Calculated properties

Formula; Case; Method; Bader charge of B (ground state) [e]; Change in the Bader charge of B (from the perfect crystal) [e]
cubic BN; vacancy–oxygen defect pair (V_B–O_N), charge -2, atom: B with 1 O at 1.52 Å and 3 N at 1.55 to 1.57 Å, 1.5 Å from the defect; r2SCAN; 2.24; 0.05